{"formula": "one adsorbed As atom on the bare (110) surface of InAs", "xc": "PBEsol", "remark": "the same calculation in r2SCAN+rVV10 missed its lab check on barriers", "second-lowest directional hopping barrier for surface diffusion [eV]": 0.879}
{"formula": "single Al_ad on clean NiSi(010) (standard Pnma setting, b shorter than a and c)", "xc": "rev-vdW-DF2", "remark": "the same calculation in r2SCAN+rVV10 missed its lab check on barriers; probably depends on the cell's size; the thin slab distorts; the surface is metastable, as it has a lower form", "second-lowest directional hopping barrier for surface diffusion [eV]": 1.135}
{"formula": "adsorbed Ir monomer on Si(100)-(2×1) with one Cl at each end of every surface dimer", "xc": "PBEsol", "remark": "the same calculation in r2SCAN+rVV10 missed its lab check on barriers; the adatom is metastable, as it's lower once it enters or rearranges the surface; it may sink or react before it hops; it lies within the top layers, so is no ordinary adatom", "second-lowest directional hopping barrier for surface diffusion [eV]": 1.643}
{"formula": "a single Co adatom on bare α-quartz SiO2(0001), closed by siloxane bridges", "xc": "r2SCAN+rVV10", "remark": "this method missed its lab check on barriers; a lower route may have been missed; the saddle is unconfirmed", "second-lowest directional hopping barrier for surface diffusion [eV]": 0.154}
{"formula": "one adsorbed O atom on the bare (10-10) surface of GaN", "xc": "rev-vdW-DF2", "remark": "the same calculation in r2SCAN+rVV10 missed its lab check on barriers", "second-lowest directional hopping barrier for surface diffusion [eV]": 1.388}